DFT results

[rev-vdW-DF2] stibnite antimony trisulfide in Pnma, uniaxial strain ∥ [001]: -0.75%: average electron effective mass = 0.44 m_e
[HSE06+D3(BJ)] C8H8BrNSe2 in P21: average electron effective mass = 2.23 m_e
[r2SCAN+D3(BJ)] C16H4Br4N4 in P-1, +1.2% isotropic strain within the (100) plane (remark: doubtful): average electron effective mass = 2.70 m_e
[vdW-DF-cx] C7H5NO5 in P-1: average electron effective mass = 3.87 m_e
[GGA-PBEsol] MgSbSe2I in C2/m: average electron effective mass = 0.26 m_e
[GGA-PBEsol] vacancy-ordered double perovskite Rb2SeBr6 in Fm-3m, uniaxial strain ∥ [111]: +2.4% (remark: doubtful): average electron effective mass = 0.35 m_e
[r2SCAN meta-GGA] YTaO4 (yttrium tantalate) in Cmc21, uniaxial strain ∥ [001]: -1.5% (remark: doubtful): average electron effective mass = 1.64 m_e
[HSE06 hybrid DFT] Ga4C2SSe in I-4: average electron effective mass = 0.31 m_e
[SG4] ordered AuInS1.5Te0.5 in C2: average electron effective mass = 0.38 m_e
[PBEsol+D3(BJ)] La2AgAuO4 in P-1, uniaxial strain ∥ [010]: +2%: average electron effective mass = 0.63 m_e
[GGA-PBEsol] NaBiTi2O6 (sodium bismuth titanate) in R3, +2.4% biaxial strain parallel to (0001), zero out-of-plane strain: average electron effective mass = 0.86 m_e
[GGA-PBEsol] CsNaVF2Br4 in I-4m2 (remark: doubtful): average electron effective mass = 6.71 m_e